IrF₂(NH₂) + F⁻ channel of DEA to gaseous IrF₃(NH₂); PBE0-D3(BJ)//ωB97X-D3(BJ) (remark: not checked against measurements); thermodynamic energy threshold E_thr at 0 K 0.41 eV
gas-phase ion-pair formation e⁻ + TeMe(SiH3) → Te(SiH3)⁻ + CH3⁺ + e⁻; PBE0-D3(BJ)//ωB97X-D3(BJ) (remark: not checked against measurements); thermodynamic energy threshold E_thr at 0 K 9.84 eV
gas-phase ion-pair formation e⁻ + GaMe(PH3) → Ga(PH3)⁺ + CH3⁻ + e⁻; B2GP-PLYP-D3(BJ)//ωB97X-D3(BJ) (remark: not checked against measurements); thermodynamic energy threshold E_thr at 0 K 7.87 eV
the gas-phase dissociative electron attachment e⁻ + ZrF2Cl2 → ZrFCl2⁻ + F; PBE0-D3(BJ)//ωB97X-D3(BJ) (remark: not checked against measurements; a ground state's spin is unsure); thermodynamic energy threshold E_thr at 0 K 5.30 eV
gas-phase dissociative ionization e⁻ + MoCpCl → MoCp + Cl⁺ + 2 e⁻; B2GP-PLYP-D3(BJ)//ωB97X-D3(BJ) (remark: not checked against measurements); thermodynamic energy threshold E_thr at 0 K 18.37 eV
polar dissociation of an isolated OsOF₂ molecule to OsF₂⁺ and O⁻ by electron impact; ωB97M-V//ωB97X-D3(BJ) (remark: not checked against measurements); thermodynamic energy threshold E_thr at 0 K 13.99 eV
dissociative ionization of gaseous CrI₃ by electron impact to give rearranged CrI₂⁺, neutral I and 2 outgoing electrons; r²SCAN-D4//ωB97X-D3(BJ) (remark: not checked against measurements; includes a large, rough spin-orbit shift); thermodynamic energy threshold E_thr at 0 K 10.80 eV
gas-phase dissociative ionization e⁻ + GeH3(NHMe) → GeH3 + NHMe⁺ (rearranged) + 2 e⁻; ωB97M-V//ωB97X-D3(BJ) (remark: not checked against measurements); thermodynamic energy threshold E_thr at 0 K 9.17 eV